Simulation summary

Formula, Symmetry, System, Theory, Result
Cd7STe6, No. 160, +1% biaxial strain in the (0001) plane, Stillinger-Weber (force field), mean atomic volume 33.0 A^3/atom
CaCO3, No. 155, -, RS-DDH, computed electronic band gap 8.76 eV
Rh4Co4W, No. 8, -1% biaxial strain in the (100) plane, GGA-PBEsol, density of states N(E) averaged over approximately EF ± 0.2 eV 1.354 states/eV per atom; spin polarisation of the electronic states near the Fermi level -25.93 %; maximum local spin moment 1.288 Bohr magnetons; ⟨σ∥⟩ (tension positive) -5.177 GPa
AgCaTeF, No. 129, -, PET-MAD-S 1.6 (machine-learned potential), formation enthalpy -2.09 eV per atom